Simulation summary

rhombohedral Pd₃Cu₂Au₄Sn (#166) by r²SCAN+rVV10 => mass density 14.31 g/cm3, energy relative to the most stable decomposition products 62 meV atom⁻¹, cohesive energy 4.21 eV atom⁻¹, density of states at the Fermi level 0.34 per eV per atom
rhombohedral Cu₃WSbSe₃ (#160) by DFT-r2SCAN => shear modulus 25 GPa, Young's modulus 63 GPa